Simulation summary

Within r2SCAN+U, CrRhSbO6 in P42nm is found to have a density of 6.46 g/cm³ and an energy above competing phases of 24 meV/atom.
Within r2SCAN+U, InTiO3 in P-3 is found to have a formation energy of -2.58 eV per atom.